RaSrMgP2 [Cmc21, #36] by r²SCAN+rVV10 -> average Bader charge of Ra 1.36 e, average Bader charge of Sr 1.38 e, average Bader charge of Mg 1.56 e, average Bader charge of P -2.15 e